DFT results

* YInGa2O6 (R32): r²SCAN computed bandgap 2.63 eV
* SrPbF4 (R-3m, #166), (0001) in-plane biaxial strain of +1%: HSE06@PBE computed bandgap 6.01 eV
* GeSiO4 (P-421m): PBE0@PBE computed bandgap 5.72 eV
* Zn3PBi (Pmm2, #25), (001) in-plane biaxial strain of +0.8%: PBE computed bandgap 0.00 eV
* beta-PbF2: PBE computed bandgap 4.43 eV [experimental value: band gap 5.0 eV (CaF2 type, approximate)]
* TiRu3Al2 (P-3m1, #164): PBE computed bandgap 0.00 eV
* berlinite AlPO4 (P3221), at 20 GPa: HSE06 computed bandgap 8.20 eV [experimental value: AlPO4 (phase not stated) at ambient pressure: optical gap 8.1 eV]
* pyrite-type MgTe2, (111) in-plane biaxial strain of -1.5%: HSE06@PBE computed bandgap 1.62 eV
* Sr2ZrSnO6 (I4/m, #87), (001) in-plane biaxial strain of +1.5%: PBE0@PBE computed bandgap 6.59 eV
* Cs2LiInCl6 (P4/mmm), +2.4% uniaxial strain along [110]: HSE06@PBE computed bandgap 2.28 eV
* ZrTiS4 (P-4m2), at 2 GPa: PBE computed bandgap 0.18 eV
* Hf2SnPtS8 (P2/m, #10), -2.4% [100] uniaxial strain: HSE06@PBE computed bandgap 1.47 eV
* BaHfS3 (P63/mmc, #194): HSEsol computed bandgap 0.84 eV
* Li4CaN2 (I41/amd): PBE+D3(BJ) computed bandgap 1.41 eV
* PtPd2NiSi4 (Pm, #6), (001) in-plane biaxial strain of -2%: PBEsol computed bandgap 0.00 eV
* Mg2SSe (P-4m2), +1% uniaxial strain along [110], other dimensions held: GLLB-SC computed bandgap 5.34 eV
* Ga2AsBi (P-4m2, #115), external pressure of 2 GPa: optB86b-vdW computed bandgap 0.00 eV
* ZrCl4 (P2/c): HSE06 computed bandgap 4.84 eV
* VCoSi (F-43m, #216): r²SCAN computed bandgap 0.80 eV
* FeGa3 (P42/mnm), -1.2% biaxial strain in the (001) plane: LAK computed bandgap 0.79 eV
* MoSTe (P-3m1, #164), (0001) in-plane biaxial strain of -3%: HSE06 computed bandgap 0.45 eV
* ordered Ba0.5Sr0.5HfO3 (P4/mmm, #123), (001) in-plane biaxial strain of -1%: revTPSS computed bandgap 3.64 eV
* AgInSe2 (I4/mcm, #140): LDA computed bandgap 0.00 eV [experimental value: AgInSe2 (chalcopyrite, I-42d): band gap 1.2 eV (298 K)]
* Ti2Sn2MoSe10, sheet: HSE06 computed bandgap 0.00 eV